{"formula": "clean GaAs(110)", "case": "reaction PH2C(CH3)3(g) → PHC(CH3)3* + H* (dissociative adsorption; PHC(CH3)3 goes to the As atom and H to the Ga atom) at two top atoms that face each other across a trough (bare Ga and bare As), 1.35 nm² cell", "xc": "r2SCAN+rVV10", "transition-state interatomic distance of the P–As bond made in the reaction [Å]": 2.46, "transition-state interatomic distance of the H–Ga bond made in the reaction [Å]": 1.68, "d(P–H) at the TS (bond cleaved) [Å]": 1.83, "lower bound on the magnitude of the imaginary frequency at the transition state [cm^-1]": 62}